4H-SiC [P63mc], Mg on C's site, 4H polytype, quasi-cubic (k) C site, neutral, Mg relaxed off the site, like an interstitial beside a vacancy, averaged over directions
functional: HSE06 (partly with r2SCAN force constants) + T-matrix and Boltzmann transport
remark: the same calculation in r2SCAN missed its lab check; from a small supercell, whose images affect the defect strongly
defect concentration for a 10% reduction in lattice thermal conductivity at room temperature: 2.3e+18 cm⁻³
defect concentration for a 50% reduction in lattice thermal conductivity at room temperature: 3.8e+19 cm⁻³